r²SCAN gives K₄RuO₅ in C2 a distance to the next valence band of its spin of 0.00 eV. r2SCAN+U gives Bi₆FeTi₄O₁₈ in Fmm2 a distance to the next valence band of its spin of 0.62 eV. r2SCAN+U predicts that Cs2Mg3VF12 in C2/m has a distance to the next valence band of its spin of 0.87 eV and a distance to the valence top of the other spin of 0.88 eV. r2SCAN+U gives Li3Ni2RuO6 in C2/m a distance to the next valence band of its spin of 0.12 eV.